Computed values

FeZn2Al6 (space group #189) by HSE06 hybrid DFT -> computed band-gap energy 0.00 eV
gallium vanadate (space group #63) by DFT (PBEsol) -> computed maximum gap around the Fermi energy 3.122 eV, computed HOMO-LUMO gap 3.122 eV
Cd6S5Se (space group #21), neutral point defect V_Cd (next to 4 S), 24-atom cell by HSE06 hybrid DFT (remark: doubtful: the moment doesn't fit the electron count, so bands are partly filled on this k-mesh) -> computed maximum gap around the Fermi energy 1.567 eV, computed HOMO-LUMO gap 0.000 eV, net spin magnetization integrated over the cell 1.751 μ_B, largest single-site spin moment (m_max) 0.261 μ_B
cubic dititanium carbide, point defect S_C, 6.25% S by DFT-LDA -> density of states within about 0.4 eV of the Fermi energy 0.613 states/eV per atom
InGaSSe (space group Cm) by rev-vdW-DF2 -> effective mass of electrons 0.24 m₀
Nb5Bi (space group #12), point defect Sn_Bi, 1 in 4 by DFT (PBEsol) -> density of states within about 0.4 eV of the Fermi energy 0.842 states/eV per atom
CsTiSe2 (space group #15) by DFT-LDA (remark: doubtful: it includes the strain energy of another functional's geometry) -> formation energy from the elements -1.17 eV atom⁻¹
LiYI4 (space group P2/m), sheet, 2 layers by r²SCAN+D3(BJ) -> CBM depth below vacuum 4.01 eV
ordered CdS0.5Se0.5 (space group #122) by HSE06 hybrid DFT -> Hill shear modulus 17.46 GPa, Young's modulus E in the Hill approximation 47.39 GPa, elastic tensor component C11 68.17 GPa, elastic tensor component C12 48.70 GPa, elastic tensor component C13 48.64 GPa, elastic tensor component C33 68.98 GPa
YMn2GeSi (space group #107), (100) facet, 5.8 Å film by MACE-MPA-0 (machine-learned potential) -> surface energy σ 1.68 J m⁻²
ordered Hg0.2Zn0.8Se0.4S0.4Te0.2 (space group #6) by PET-OMat-S+D3(BJ) (machine-learned potential) -> atomic volume 23.4 Å^3/atom
AgZnGa (space group I4mm) by DFT (PBEsol) -> atomic volume 15.9 Å^3/atom
ordered In0.25Al0.75As0.25Sb0.75 (space group #8) by PET-OMAD-S (machine-learned potential) -> Hill shear modulus 26.01 GPa, Young's modulus E in the Hill approximation 66.67 GPa, Voigt-Reuss-Hill Poisson ratio ν_VRH 0.282, Vickers hardness H_V from an empirical formula 3.927 GPa, longitudinal wave velocity of the polycrystalline aggregate 4.308 km s⁻¹, shear sound speed (polycrystalline) 2.375 km s⁻¹
ordered Si0.5Ge0.25Sn0.25 (space group #1), point defect Mg_Sn (next to 4 Si), 1 in 8 by DFT-LDA (remark: doubtful: it includes the strain energy of another functional's geometry) -> energy of substitution 0.27 eV
Hf2NbAl (space group #63) by TM (remark: doubtful: it includes the strain energy of another functional's geometry) -> formation energy from the elements -0.22 eV atom⁻¹
Ca3YAl8 (space group #156), point defect Si_Al (site 3 of 4), 1 in 24 by PET-OMAD-S (machine-learned potential) -> energy of substitution -0.20 eV